{"compound": "Ru2Ta2C3", "space_group": "#12", "method": "r2SCAN", "elastic Debye temperature [K]": 464.2}
{"compound": "Hf2MoCd", "space_group": "#123", "system": "at the lattice parameters of Hf2MoIn", "method": "r2SCAN", "elastic Debye temperature [K]": 250.3}